Simulation summary

| Compound | System | Functional | Remark | Net spin on the atom (in its Voronoi cell) [electrons] |
|---|---|---|---|---|
| Si-I | C–Ge complex (C_{i}–Ge_{Si}), charge +1, spin 1/2, about Cs symmetry, nucleus: Si with 1 C at 1.85 Å, 2 Si at 2.34 Å and 1 Ge at 2.50 Å, 1.85 Å from the atom with the most spin | DD-PBE0 on HSE06 geometries | sensitive to the k-mesh | 0.018 |